First-principles data

RhPt2ZnO6 in Cmmm, N substituting for O (4-fold site), 1 in 18 by DFT-PBEsol => near-Fermi-level density of states (DOS, window half-width ≈ 0.4 eV) 0.331 states/eV per atom, spin polarization near the Fermi level -20.30 %, net spin magnetic moment per cell 2.219 μB, maximum local spin moment 0.353 μB
monoclinic Ag-Cu-Au-Sn compound AgCuAu2Sn2 in #12, substitutional indium on the silver site, 1 out of 6 by DFT-HSE06 => near-Fermi-level density of states (DOS, window half-width ≈ 0.4 eV) 0.279 states/eV per atom
Ta2Co5NiAl4 in I4/mmm by DFT-HSE06 => near-Fermi-level density of states (DOS, window half-width ≈ 0.4 eV) 0.280 states/eV per atom, ΔE_mix vs. P4/mmm TaCo3Al2 and P4/mmm TaNi3Al2 0.615 meV atom⁻¹
Ti6NiAl2 in P-62m, neutral Ti vacancy (13-fold site), 27-atom cell by DFT-r2SCAN => near-Fermi-level density of states (DOS, window half-width ≈ 0.4 eV) 0.950 states/eV per atom
tetragonal lanthanum rhodium phosphide LaRh2P2 in #139, neutral phosphorus-on-rhodium antisite (4-fold site), 30-atom supercell by HISS => near-Fermi-level density of states (DOS, window half-width ≈ 0.4 eV) 0.278 states/eV per atom
VFeCoGa in F-43m, Ge substituting for Ga, 25% Ge by r²SCAN+rVV10 => near-Fermi-level density of states (DOS, window half-width ≈ 0.4 eV) 0.646 states/eV per atom, spin polarization near the Fermi level 37.38 %, net spin magnetic moment per cell 5.219 μB, maximum local spin moment 1.165 μB
cubic V-Cr compound V3Cr5 in #229 by vdW-DF2 => near-Fermi-level density of states (DOS, window half-width ≈ 0.4 eV) 0.775 states/eV per atom
La6As3TeSe2 in P-1, S substituting for Se, 1 in 6 by DFT-PBEsol => near-Fermi-level density of states (DOS, window half-width ≈ 0.4 eV) 0.412 states/eV per atom